Computed values

Q: What does CCSD(T) (PySCF, jul-cc-pV(D+d)Z) give for the pathway for BF insertion into the H₃C-GeH₃ bond?
A: The product energy relative to separated reactants is -203.26 kJ mol⁻¹ and the singlet-triplet energy gap ΔE_ST of the attacker is 336.77 kJ mol⁻¹.

Task: estimate the CCSD(T) (PySCF, basis: jun-cc-pV(T+d)Z) result for the insertion of BF into H3C-SiH3.
Answer: product energy relative to separated reactants -175.50 kJ mol⁻¹ and singlet-triplet energy gap ΔE_ST of the attacker 346.16 kJ mol⁻¹

Q: What does ωB97M-V (PySCF, def2-TZVPD) give for the pathway for B(OH) insertion into the H₃Si-SiH₂OH bond?
A: The product energy relative to separated reactants is -181.60 kJ mol⁻¹ and the singlet-triplet energy gap ΔE_ST of the attacker is 310.88 kJ mol⁻¹.